Formula, Symmetry, Case, Functional, Maximum change in position of a host atom [Å]
BaNi4Au8, I4/mmm, "neutral O interstitial, 26-atom cell", r2SCAN meta-GGA, 0.281
D019 Mg₃Y, -, "neutral interstitial hydrogen atom, 24-atom supercell", r2SCAN meta-GGA, 0.107